Simulation summary

RS-DDH predicts that KLaSn2O6 [Imm2] has a theoretical smallest valence-to-conduction band gap at the same k-point of 3.936 eV.